{"compound": "a-InGaZnO (In:Ga:Zn = 3:1:2)", "system": "O atom (bonded to 4 In at 2.10 to 2.22 Å), quenched, defect-free, sample ID 1", "method": "HSE06 on r2SCAN geometries", "remark": "such values missed their lab check; a learned potential made the glass", "¹⁷O quadrupolar coupling constant C_Q [MHz]": -1.91}
{"compound": "reaction RhF5* + AlH3F* → RhHF5* + AlH2F* on the Al/Rh-terminated RhAl(110) surface", "method": "optB88-vdW//rev-vdW-DF2", "remark": "this method puts whole depositions too far uphill; the surface itself rearranges", "ΔE of reaction with adsorbates at infinite separation [eV]": 1.52}
{"compound": "a-InGaZnO (In:Ga:Zn = 1:3:2)", "system": "In atom (neighbours O at 2.01, 2.04, 2.06 and 2.12 Å; nearest metal Ga at 3.21 Å), quenched, defect-free, sample ID 1", "method": "r2SCAN", "remark": "not checked against measurements; a learned potential made the glass", "initial-state ΔBE(In 1s) vs. the In mean in the defect-free film [eV]": 0.05}
{"compound": "MgAl2O4 spinel", "space_group": "Fd-3m", "system": "B on Al's site", "method": "DD-RSH-CAM", "remark": "this charge state isn't settled", "nearest-neighbour B–O distance, charge state 0 [Å]": 1.37, "B off-site displacement, q = 0 [Å]": 0.94, "nearest-neighbour B–O distance, charge state -2 [Å]": 1.36, "B off-site displacement, q = -2 [Å]": 1.30}
{"compound": "organosilicate glass (SiCOH) with CH3/Si = 1/3 (Si30C10O55H30 model)", "system": "one NH3 molecule, bottleneck of one cell, d(center–nearest atom) = 1.92 Å in the unperturbed host, guest–host d_min = 2.20 Å for N···H", "method": "r2SCAN+rVV10", "remark": "not checked against measurements; the glass is a bond-switching model", "ETS − E_gas for permeation (TS: highest point of the easiest path through the glass, gas: free-gas reference state) [eV]": -0.09, "diffusion barrier (highest point on the lowest-barrier path through the glass, relative to the lowest-energy site) [eV]": 0.29, "zero-point vibrational energy correction to the permeation barrier height [eV]": 0.06}
{"compound": "(101) surface of α-cristobalite SiO2 with 4.9 Q³ silanols per nm²", "system": "reaction O-AlCl2* + OH → O-AlCl(OH)* + Cl (ligand's substitution by a radical; following O-H* + AlCl3 → O-AlCl2* + HCl; the grafted Al is bonded to one O and one OH of the surface), simulation box cross-sectional area: 1.63 nm2", "method": "HSE06-D3(BJ)//r2SCAN+rVV10", "remark": "not checked against measurements; an electron probably moves on adsorption; the surface has already gained unpaired spins", "pre-reaction adsorption energy (negative = energetically favorable) [eV]": -0.96}
{"compound": "one C atom replacing one Al atom 2.3 Å under the Al-terminated (001) face of theta-phase CuAl2", "system": "structural relaxation displaces carbon from the site", "method": "RPBE on rescaled rev-vdW-DF2 geometries", "remark": "the same calculation in rev-vdW-DF2 missed its lab check on pure metals; a whole plane shifted sideways, so it may depend on the slab's size; metastable, as a structure with a displaced host atom lies lower", "E_sub (C from CH4(g) − 2 H2(g), Al to Al(s)) [eV]": 3.83, "E_segr from a like site at 4.7 Å depth to this site (negative if exothermic) [eV]": -0.08}
{"compound": "Mo", "space_group": "Im-3m, cubic", "system": "isolated [110] nanowire with a diameter of 1.04 nm, made, 24-atom repeat unit", "method": "RPBE on rescaled r2SCAN geometries", "Fermi-level DOS per atom [states/(eV atom)]": 0.846}
{"compound": "the reaction WOF4* + AlH3* → AlH3F* + WOF3* on W(110)", "method": "optB88-vdW//rev-vdW-DF2", "remark": "the same calculation in rev-vdW-DF2 missed its lab check", "reaction barrier referenced to the separately adsorbed reactants [eV]": 0.45}
{"compound": "dissociation of SiHCl* into SiH* and Cl* on the Si-terminated HfSi(210) surface (lattice parameters b < c < a)", "method": "optB88-vdW//rev-vdW-DF2", "remark": "the same calculation in rev-vdW-DF2 missed its lab check", "activation barrier relative to the adsorbed reactant [eV]": 0.07}
{"compound": "Si DB backed by three Si atoms near the Si(001)/SiO2 interface, interface model 3", "system": "0.8 Å into the Si from interface 2, total charge -1, reaction: Si-H + H in a bond of the channel → bare Si + H2", "method": "r2SCAN", "remark": "one path at one site in one model; the bonds that change differ from those named; the reactants have a lower arrangement; the same calculation in HSE06 missed its lab check", "energy of the initial state relative to the neutral dangling bond alone, H2 in the gas and an electron at the conduction edge of Si [eV]": 0.20}
{"compound": "P42/nmc tetragonal HfO2, Mg on 3.12% of cation sites, compensating O vacancies on 1.56% of O sites", "system": "polar-phase (111) in-plane lattice, ε∥ = -3%, this phase in its lowest-energy epitaxial orientation, single quasirandom Hf31MgO63 supercell", "method": "r2SCAN", "remark": "the same calculation in r2SCAN+rVV10 missed its lab check; the tetragonal cell is distorted, and is tetragonal only on average", "energy referenced to the polar Pca21 film [meV per formula unit]": -19.6}
{"compound": "wurtzite AlN with Lu on 33.3% of the cation sites", "system": "(0001) film at +3% biaxial strain, one quasi-random Al32Lu16N48 cell, single domain", "method": "r2SCAN+rVV10", "remark": "not checked against measurements", "piezoelectric stress constant e33 [C/m2]": 2.92, "piezoelectric stress constant e31 [C/m2]": -0.67, "piezoelectric stress constant e15 [C/m2]": -0.11, "e31,f [C/m2]": -2.56}
{"compound": "outward boron transport at the MoSi2(112) surface (tetragonal phase, Si termination)", "system": "1.2 × 10¹⁴ B atoms/cm², migration from the most favorable site 2.15–4.3 Å deep to the most favorable one no deeper than 2.15 Å", "method": "r2SCAN+rVV10 + harmonic transition-state theory on rescaled rev-vdW-DF2 geometries and vibrations", "remark": "not checked against measurements; a lower route may have been missed", "rate constant at 200 °C expressed as log₁₀(k/s⁻¹)": -1.6, "rate constant at 300 °C expressed as log₁₀(k/s⁻¹)": 1.0, "rate constant at 400 °C expressed as log₁₀(k/s⁻¹)": 2.8}
{"compound": "hydrolytic Si–N scission mediated by aqueous H2SO4 in a Si(NH2)3-NHSiH3 cluster representing silicon nitride", "system": "reactants plus 3 explicit H2O, preformed etchant complex conc. 1 M, associative mechanism", "method": "ωB97M-V/SMD//B3LYP-D4", "remark": "this method missed its lab check; the vibrations don't confirm a saddle", "Gibbs energy of the sixth transition state relative to the separated reactants (H transfer, 25 °C) [kJ/mol]": -88.4}
{"compound": "reaction SiClI2* → SiClI* + I* on Si-terminated ZrSi2(021) (axes c < a < b)", "method": "RPBE//rev-vdW-DF2", "remark": "not checked against measurements", "ΔE of reaction with adsorbates at infinite separation [eV]": -1.02}